DFT results

* Gd2GeO5 (P21/c), neutral V_Gd, 4e site (0.03, 0.13, 0.23), under Gd-rich conditions: r2SCAN ΔE_f without atomic relaxation 15.41 eV, ΔM_tot 6 Bohr magnetons
* rutile germanium dioxide (P42/mnm), (Al_Ge + Si_Ge) complex: HSE06 (0/−) thermodynamic transition level above the valence band edge 0.40 eV, (0/−) thermodynamic transition level below the conduction band edge 3.34 eV
* Sr2Al2O5 (Ima2), O vacancy, site 8c at 0.01 0.75 0.25: HSE06 (remark: further charges may be stable) (2+/+) thermodynamic transition level above the valence band edge 3.04 eV, (2+/+) thermodynamic transition level below the conduction band edge 1.53 eV, (+/0) thermodynamic transition level above the valence band edge 3.68 eV, (+/0) thermodynamic transition level below the conduction band edge 0.89 eV
* 2H-molybdenum diselenide (P63/mmc), V_Mo: r2SCAN+rVV10 with HSE06 band edges number of unpaired electrons per defect of charge +1 3, number of unpaired electrons per defect of charge -1 3